According to r2SCAN + Boltzmann transport with a constant mean free path, B2 TiOs (Pm-3m) (DFT-r2SCAN optimised crystal structure) (remark: not checked against measurements) has an orbital contribution to the transverse MR ratio (3-axis avg., B·λ = 100 T·nm) of 0.76 %, an orbital contribution to the transverse MR ratio (3-axis avg., B·λ = 1000 T·nm) of 43 %, an orbital LMR at B × MFP = 100 T nm (mean of three axes) of 0.086 % and an orbital LMR at B × MFP = 1000 T nm (mean of three axes) of 1.4 %.
According to LAK + Boltzmann transport with a constant mean free path, Ca2Pd2Cd (Immm) (r2SCAN-relaxed structure, a < b < c) (remark: not checked against measurements) has an orbital contribution to the transverse MR ratio (3-axis avg., B·λ = 100 T·nm) of 1.4 %, an orbital contribution to the transverse MR ratio (3-axis avg., B·λ = 1000 T·nm) of 33 %, an orbital LMR at B × MFP = 100 T nm (mean of three axes) of 0.69 % and an orbital LMR at B × MFP = 1000 T nm (mean of three axes) of 13 %.